Computed values

When MnZnSb (ZrSiSe type, P4/nmm) is measured, the density is 7.11 g/cm³ (refined occupancies Mn 0.889, Zn 0.942, X-ray diffraction). r2SCAN gives MnZnSb (space group P21/m, monoclinic) a density of 7.09 g/cm³, an energy above competing phases of 38 meV/atom and a states at Fermi level of 0.40 per eV per atom. vdW-DF3-opt2 gives Ag2SnBr6 (space group R-3, rhombohedral) a density of 5.37 g/cm³ and an energy above competing phases of -24 meV/atom. r2SCAN+U gives La2CrO2I4 (space group P-1, triclinic) a density of 4.59 g/cm³ and an energy above competing phases of 59 meV/atom. r2SCAN gives Li2BaPb (space group Pmmn) a density of 5.09 g/cm³, an energy above competing phases of -35 meV/atom, a cohesive energy of 2.54 eV/atom and a states at Fermi level of 0.08 per eV per atom.